First-principles data

* In<sub>6</sub>GaP<sub>2</sub>As<sub>5</sub> (R3m): r2SCAN mean atomic volume 26.9 Å3/atom
* TiTaMo4 (Cmmm): r2SCAN-L mean atomic volume 16.2 Å3/atom